First-principles data

## PtPd4 [I4/m], (110)-oriented surface, thickness t = 4.3 Å
r²SCAN results
density of states within about 0.2 eV of the Fermi energy: 1.776 states/eV per atom